First-principles data

1. monoclinic Al5Fe6V [P2/m]: r²SCAN elastic constant C11 263 GPa, elastic constant C12 75.2 GPa, elastic constant C13 3.6 GPa, elastic constant C22 229 GPa, elastic constant C23 67.5 GPa, elastic constant C33 254 GPa